InGaZnO4 (amorphous, low density, 4.75 g/cm³), O atom (bonded to 2 In and 1 Ga; 2.72 Å from the defect) at interstitial H (charge -1; as a hydroxyl; nearest metals Ga at 2.4 Å, Ga at 2.5 Å, Zn at 2.5 Å, Zn at 3.2 Å and In at 3.4 Å) by r2SCAN meta-GGA (remark: not checked against measurements; a learned potential made the glass; metals trap two of the electrons, and in HSE06 such forms are almost never as stable as charge +1; includes a lasting rearrangement of the glass; without the cell's charged background, about 0.2 eV higher per unit of positive charge; with the core hole its sign may differ) => initial-state contribution to the O 1s binding energy shift from the average over O atoms in the defect-free film -0.08 eV, O 1s binding energy shift in the initial-state approximation, relative to the same atom without the defect 0.12 eV